First-principles data

Task: estimate the r²SCAN+rVV10 result for the reaction O-H* + ZrCp(NMe2)3 → O-Zr(C5H5)(NMe2)2* + HNMe2 (first ligand exchange) on amorphous HfO2 surface bearing 6.7 OH groups per nm² (1.19 nm² cell) (remark: one patch of a glass that a learned potential made).
Answer: Bader charge on the reacting H atom in the transition state 0.56 e, Bader charge on the reacting Zr atom in the transition state 2.37 e and Bader charge on the reacting N atom in the transition state -1.20 e

Task: estimate the r²SCAN+rVV10 result for the reaction O-H* + Hf(NMe2)4 → O-Hf(NMe2)3* + HNMe2 (Hf(NMe2)4 = tetrakis(dimethylamido)hafnium) at a full inhibitor layer of aniline (bound by aniline + OH* → C6H6N* + H2O; 2.3 per nm²) on hydroxylated m-ZrO2(-111), bridging OH coverage 4.5 nm⁻² (1.33 nm² cell).
Answer: Bader charge on the reacting H atom in the transition state 0.57 e, Bader charge on the reacting Hf atom in the transition state 2.48 e and Bader charge on the reacting N atom in the transition state -1.26 e

Q: What does r²SCAN+rVV10 give for the reaction CH3* → CH2* + H* (decomposition of an adsorbed fragment; the group's H moves to a surface C atom that is two bonds from its site) at two neighbouring top atoms (C-CH3 and bare C) on otherwise H-covered diamond(111) (0.88 nm² cell) (remark: charges from the smooth valence density)?
A: The net Bader charge of the reacting H at the TS is 0.09 e.

Q: What does r²SCAN+rVV10 give for the reaction N-H* + Hf(NMe2)4 → N-Hf(NMe2)3* + HNMe2 (Hf(NMe2)4 = tetrakis(dimethylamido)hafnium) at a full inhibitor layer of butylamine (bound by BuNH2 → C4H11N*; 1.7 per nm²) on a-Si3N4 with 4.3 NH2/nm² and 4.3 NH/nm² (1.16 nm² cell) (remark: one patch of a glass that a learned potential made; the reference layer relaxed to a lower form; the slab has a lower form)?
A: The Bader charge on the reacting H atom in the transition state is 0.48 e and the Bader charge on the reacting Hf atom in the transition state is 2.48 e.

Task: estimate the r²SCAN+rVV10 result for the reaction O-H* + AlMe2(OiPr) → O-AlMe2* + iPrOH (AlMe2(OiPr) = isopropoxodimethylaluminium) at a full inhibitor layer of acetic acid (bound by AcOH + OH* → C2H3O2* + H2O; 3.4 per nm²), less one molecule per cell, on amorphous SiO2 with 4.1 OH per nm² (1.45 nm² cell) (remark: one patch of a glass that a learned potential made; the slab has a lower form).
Answer: Bader charge on the reacting H atom in the transition state 0.65 e and Bader charge on the reacting Al atom in the transition state 2.45 e

Q: What does r²SCAN+rVV10 give for the reaction O-H* + HfCl4 → O-HfCl3* + HCl at a full inhibitor layer of 3-hexyne (bound by hexyne + H* → C6H11*; 2.7 per nm²), less one molecule per cell, on a-TiO2 with an OH site density of 4.1 sites/nm² (1.46 nm² cell) (remark: an unconfirmed saddle; one patch of a glass that a learned potential made)?
A: The Bader charge on the reacting H atom in the transition state is 0.49 e, the Bader charge on the reacting Hf atom in the transition state is 2.55 e and the Bader charge on the reacting Cl atom in the transition state is -0.55 e.

Task: estimate the r²SCAN+rVV10 result for the reaction O-H* + MoF6 → O-MoF5* + HF on TiN(111) with θ(O) = 1 at the next N sites and θ(H) = 1/3 on top of the O (0.93 nm² cell).
Answer: Bader charge on the reacting H atom in the transition state 0.69 e, Bader charge on the reacting Mo atom in the transition state 2.90 e and Bader charge on the reacting F atom in the transition state -0.66 e

Q: What does r²SCAN+rVV10 give for the reaction tBuCOOH → O2CtBu* + H* (by O-H scission; tBuCOOH = pivalic acid) on Cu(111) (clean surface) (0.88 nm² cell)?
A: The Bader charge on the reacting H atom in the transition state is 0.09 e.

Q: What does r²SCAN+rVV10 give for the reaction [C6H5N]H* + Ta(NMe2)5 → [C6H5N]Ta(NMe2)4* + HNMe2 (Ta(NMe2)5 = pentakis(dimethylamido)tantalum) at a full inhibitor layer of aniline (bound by aniline → C6H6N* + ½ H2; 1.9 per nm²), less one molecule per cell, on bare Ru(0001) (1.57 nm² cell)?
A: The Bader charge on the reacting H atom in the transition state is 0.46 e and the Bader charge on the reacting Ta atom in the transition state is 2.69 e.

Q: What does r²SCAN+rVV10 give for the reaction C2H5* → H* + C2H4(g) (β-hydride elimination; the group's β H atom goes to a surface Ga atom that is two bonds from its site) at two neighbouring top atoms (Ga-C2H5 and Ga-H) on otherwise H-covered GaN(0001) (H on three top atoms in four, 1.05 nm² cell)?
A: The Bader charge on the reacting H atom in the transition state is -0.34 e.

Task: estimate the r²SCAN+rVV10 result for the reaction O-H* + AlMe2(OiPr) → O-AlMe2* + iPrOH (AlMe2(OiPr) = isopropoxodimethylaluminium) at a full inhibitor layer of bis(dimethylamino)dimethylsilane (bound by SiMe2(NMe2)2 + H* → SiC4H12N* + C2H7N; 1.8 per nm²) on a-Al2O3 with an OH site density of 7.2 sites/nm² (1.11 nm² cell) (remark: one patch of a glass that a learned potential made; the slab has a lower form).
Answer: Bader charge on the reacting H atom in the transition state 0.64 e and Bader charge on the reacting Al atom in the transition state 2.46 e

Task: estimate the r²SCAN+rVV10 result for the reaction Al(CH3)3(g) + H* → Al(CH3)2* + CH4(g) (exchange with a surface group; the two bonds swap partners) at a surface C atom on (000-1) face of 4H-SiC terminated by hydrogen (0.98 nm² cell) (remark: charges from the smooth valence density).
Answer: net Bader charge of the reacting H at the TS 0.15 e and net Bader charge of the reacting Al at the TS 2.29 e